DFT results

Crystal	System	Method	Remark	Result
freestanding (001)-oriented ZrO₂ thin film 6 cation layers thick, cut from the ferroelectric orthorhombic Pca2_1 phase	polar axis c, 1×2 cell, with 2 × (OH⁻ added on the positive face and H⁺ added on the negative face), doped with 1 Al for Zr and 1 F for O per 53 Å² cell, dopants in the outermost cation layer at the polarization's positive face	LDA on r2SCAN+rVV10 geometries	not checked against measurements	solution energy (taking up corundum and HF and giving off monoclinic ZrO2 and H2O) -1.157 eV per Al
β-Ga₂O₃(100) slab in vacuum (6 cation layers, bulk space group C2/m)	indexed on a 12.2 × 3.0 × 5.8 Å cell, 2×1 cell, bare, doped with 1 Al for Ga per 35 Å² cell, dopants in the middle layers	one-shot HSE06 on r2SCAN+rVV10 orbitals and geometries	not checked against measurements	solution energy (taking up corundum and giving off β-Ga2O3) 0.055 eV per Al
a free-standing (110) film of 6 cation layers cut from rutile (P42/mnm) TiO2	2×1 cell, bare, doped with 2 Al for Ti and 1 O vacancy per 38 Å² cell, dopants in the middle layers	one-shot HSE06 on r2SCAN+rVV10 orbitals and geometries	not checked against measurements	solution energy (taking up corundum and giving off rutile TiO2) 0.906 eV per Al
freestanding (111)-oriented HfO₂ thin film 6 cation layers thick, cut from the ferroelectric orthorhombic Pca2_1 phase	polar axis c, 1×2 cell, with 2 × (OH⁻ added on the positive face and H⁺ added on the negative face), doped with 2 Al for Hf and 1 O vacancy per 90 Å² cell, dopants in the outermost cation layer at the polarization's negative face	one-shot HSE06 on r2SCAN+rVV10 orbitals and geometries	not checked against measurements; includes a lasting rearrangement of the host	solution energy (taking up corundum and giving off monoclinic HfO2) 0.458 eV per Al